ZnP2O4H4 in Pmma, neutral P interstitial, 44-atom cell | r2SCAN+D3(BJ) | net spin magnetisation per cell: 1 μB
WN2 (tungsten dinitride) in Fd-3m, niobium at the tungsten position, 1 of 8 replaced | WC (remark: doubtful) | net spin magnetisation per cell: 0.001 μB | maximum local spin moment: 0.000 μB
Rb2AgAsS4 in P-1, P substituting for S (site 3 of 4), 1 in 16 | DFT (PBEsol) | net spin magnetisation per cell: 1 μB | maximum local spin moment: 0.274 μB
Ag4SiO4 in P42/n, Cr substituting for Si, 1 in 4 | PBEsol+SOC | net spin magnetisation per cell: 1.999 μB | maximum local spin moment: 1.522 μB | largest absolute orbital contribution to an atom's magnetic moment: 0.024 μB
CsAcS2 in R-3m, arsenic at the sulfur position, 1 of 14 replaced | TASK | net spin magnetisation per cell: 0.997 μB | maximum local spin moment: 0.373 μB
YRhF6 in R-3, lead at the rhodium position, 1 of 4 replaced | r2SCAN meta-GGA | net spin magnetisation per cell: 1 μB | maximum local spin moment: 0.256 μB
zircon scandium vanadate, germanium at the oxygen position, 1 of 24 replaced | DFT (PBEsol) (remark: doubtful: the moment doesn't fit the electron count, so bands are partly filled on this k-mesh) | net spin magnetisation per cell: 1.787 μB | maximum local spin moment: 0.711 μB
CrSiTe3 (chromium silicon telluride) in R-3, germanium at the silicon position, 1 of 6 replaced | r2SCAN+D3(BJ) | net spin magnetisation per cell: 18 μB | maximum local spin moment: 3.323 μB
K2AuP in Cmcm, selenium at the phosphorus position, 1 of 8 replaced | DFT (PBEsol) (remark: doubtful) | net spin magnetisation per cell: 0.260 μB | maximum local spin moment: 0.010 μB
Bi2Sb2S3Te3, Pb substituting for Bi in a sheet, 1 in 4 | r2SCAN meta-GGA (remark: doubtful) | net spin magnetisation per cell: 1 μB | maximum local spin moment: 0.137 μB
Sc2S3 (scandium(III) sulfide) in R-3, neutral scandium vacancy defect (site 3 of 3), 30-atom supercell | DFT (PBEsol) (remark: doubtful: the moment doesn't fit the electron count, so bands are partly filled on this k-mesh) | net spin magnetisation per cell: 1.127 μB | maximum local spin moment: 0.120 μB
ilmenite-type ZnGeO3 in R-3, Nb substituting for Ge, 12.5% Nb | GAM | net spin magnetisation per cell: 0.925 μB | maximum local spin moment: 0.670 μB